r2SCAN meta-GGA gives La4BiSe3 (R-3m) a phonon-limited resistivity along the most conductive direction at 300 K of 35.91 uOhm cm, a maximum-to-minimum directional resistivity ratio of 1.73, an electrical resistivity due to phonon scattering at 77 K, calculated with Ziman's formula and the r2SCAN functional of 8.44 uOhm cm, a temperature coefficient of resistivity (TCR) due to electron-phonon scattering at 300 K, calculated with r2SCAN of 0.346 % per K, an electron transport lifetime τtr at 300 K (Drude model, r2SCAN) of 9.6 fs and a Drude plasma frequency calculated with r2SCAN of 3.49 eV.

r2SCAN+rVV10 predicts that Ru2Al3 (I4/mmm) has a magnetic moment per atom of 0.00 μB per atom.

r2SCAN+rVV10 predicts that SnSi7 (P-43m) has a magnetic moment per atom of 0.00 μB per atom.

r2SCAN meta-GGA gives TaNb2Mo2 (I4/mmm) a calculated density of 10.97 g/cm^3, a formation energy ΔEcp relative to the most competing phases of -6 meV per atom, a cohesive energy (E_coh) of 6.56 eV atom⁻¹ and a total DOS at the Fermi energy of 0.68 per eV per atom.

r2SCAN meta-GGA predicts that zincblende aluminum phosphide (F-43m) has a maximum directional lattice thermal conductivity at 300 K from the Boltzmann transport equation with r2SCAN of 106.60 W/(m·K).

r2SCAN, with independent particles predicts that Ti4Fe2As3 (Amm2) has a 365 nm k value of the film of 2.21 and a n (film, λ = 365 nm) of 2.48.

DFT (PBEsol) gives the (010) surface of Hf4PdCu (Cmmm) an E_vac − EF of 4.47 eV.

r2SCAN meta-GGA predicts that Fe5B2 (Cmmm) has a calculated density of 7.34 g/cm^3, a formation energy ΔEcp relative to the most competing phases of 21 meV per atom, a cohesive energy (E_coh) of 5.29 eV atom⁻¹ and a total DOS at the Fermi energy of 0.35 per eV per atom.

r2SCAN meta-GGA gives the (100) KVO2(TeO4)·H2O surface (P21/c) a VBM depth below vacuum of 6.42 eV.

r2SCAN meta-GGA gives the (11-1) Ni3Sn4 surface (C2/m) (nonmagnetic calculation) a surface energy of 1.07 J/m2.

r2SCAN meta-GGA gives CaPd4P2 (P42/mnm) a bulk elastic modulus of 144 GPa.

Boltzmann equation in r2SCAN gives Cu2GaAlSe2S2 (C2) an off-diagonal fraction κOD/κL at 300 K (BTE, r2SCAN) of 1.59 %, a ratio of κL in the most conductive direction to that in the least conductive at 300 K (Boltzmann transport, r²SCAN) of 1.17, a r2SCAN BTE phonon thermal conductivity κph in the direction of poorest heat conduction at 300 K of 5.94 W/(m·K), an average phonon linewidth-to-frequency ratio at 300 K from the Boltzmann transport equation with r2SCAN of 2.56 % and an average κL at 300 K (BTE, r2SCAN) of 6.37 W/(m·K).